Simulation summary

BrCa$_4$HN$_2$ [R$\bar{3}$m, rhombohedral] by r2SCAN shifted to the HSE06 gap => direct optical absorption onset E$_{onset}$ at 1 μm⁻¹ 3.41 eV, theoretical absorption onset energy minus bandgap 0.16 eV, direct optical absorption onset E$_{onset}$ at 10 μm⁻¹ 3.67 eV, direct contribution to the absorption coefficient at 589 nm 0.00 per μm, photovoltaic efficiency limit of a 0.5 μm film from direct optical transitions 1.7 %
Au$_2$BrCl$_3$Rb$_6$ [C2/m, monoclinic] by r2SCAN+rVV10 => theoretical band-gap energy 3.38 eV